Computed values

* free-standing (111) slab of cubic (Fm-3m) HfO₂ with 5 cation layers, in-plane lattice relaxed, with areas as cut, bare, held to its symmetry: r2SCAN+rVV10 (remark: not checked against measurements; keeps its phase only while its symmetry is held; the k-mesh can miss a band edge) electron affinity measured from the bulk EC to the mean of the two surface vacuum levels 2.98 eV
* vacuum-separated ZrO₂ (111) slab containing 6 cation planes and constructed from the non-centrosymmetric orthorhombic structure (space group Pca2_1), polar axis c, bare: r2SCAN+rVV10 (remark: not checked against measurements; the k-mesh can miss a band edge) depth of the bulk conduction band minimum below the vacuum level of the positive polar face 2.13 eV, electron affinity from the bulk CBM at the negative polar surface 3.97 eV
* freestanding corundum-type Al₂O₃ (α phase, R-3c) nanosheet with (11-20) faces and a thickness of 2 cation layers, indexed on a 4.8 × 4.8 × 13.0 Å cell, bare: HSE06 on r2SCAN+rVV10 geometries (remark: not checked against measurements; it may have no barrier to the lower form; only metastable; the k-mesh can miss a band edge) electron affinity measured from the bulk EC to the mean of the two surface vacuum levels 1.00 eV
* vacuum-separated Hf₀.₅Zr₀.₅O₂ (111) slab containing 5 cation planes and constructed from the non-centrosymmetric orthorhombic structure (space group Pca2_1), polar axis c, Hf and Zr in alternate planes, with 2 × (F⁻ added on the positive face and O replaced by F on the negative face) per 45 Å² cell: one-shot HSE06 on r2SCAN+rVV10 orbitals and geometries (remark: not checked against measurements; it may have no barrier to the lower form; only metastable; the k-mesh can miss a band edge) depth of the bulk conduction band minimum below the vacuum level of the positive polar face 1.69 eV, electron affinity from the bulk CBM at the negative polar surface 1.56 eV
* unsupported (100) nanosheet of 6 cation layers taken from the Pbcn polymorph of SnO₂ (isostructural with α-PbO₂), indexed on a 4.7 × 5.7 × 5.2 Å cell, bare: one-shot HSE06 on r2SCAN+rVV10 orbitals and geometries (remark: not checked against measurements; a one-shot gap may be too wide; the k-mesh can miss a band edge) electron affinity averaged over both surfaces 6.42 eV, theoretical electronic band gap (counting any surface states) 2.71 eV
* free-standing wz-GaN(0001) (bulk space group P6_3mc, thickness of 6 cation layers), 2×2 cell, with 3 × (NH2⁻ added on the positive face and H⁺ added on the negative face) per 35 Å² cell: r2SCAN+rVV10 (remark: not checked against measurements; sensitive to the arrangement of H; the k-mesh can miss a band edge) depth of the bulk conduction band minimum below the vacuum level of the positive polar face 3.41 eV, electron affinity from the bulk CBM at the negative polar surface 1.99 eV
* a free-standing (001) film of 6 cation layers cut from anatase (I41/amd) TiO2, 2×2 cell, with 3 HF taken up on each face per 57 Å² cell: one-shot HSE06 on r2SCAN+rVV10 orbitals and geometries (remark: not checked against measurements; sensitive to the arrangement of H; one-shot gaps come out too wide in this compound; the k-mesh can miss a band edge) electron affinity measured from the bulk EC to the mean of the two surface vacuum levels 4.44 eV